[r2SCANh] CaMg₃SiN₄ in I4₁/a: clamped-ion dielectric permittivity ε(∞) = 4.42, lowest zone-centre optical mode frequency = 87 1/cm, highest Γ-point phonon frequency including LO–TO splitting = 918 1/cm
[HSE06] Föppl-structure Li₂O₂: clamped-ion dielectric permittivity ε(∞) = 2.67, lowest zone-centre optical mode frequency = 128 1/cm, highest Γ-point phonon frequency including LO–TO splitting = 908 1/cm
[HSE06] Zn₂SiO₄ in Pnma: clamped-ion dielectric permittivity ε(∞) = 3.24, lowest zone-centre optical mode frequency = -29 1/cm, highest Γ-point phonon frequency including LO–TO splitting = 1044 1/cm
[r²SCAN] CsSbS₂ in P2₁/c: clamped-ion dielectric permittivity ε(∞) = 4.90, lowest zone-centre optical mode frequency = 30 1/cm, highest Γ-point phonon frequency including LO–TO splitting = 382 1/cm, mean infrared-active phonon frequency = 55 1/cm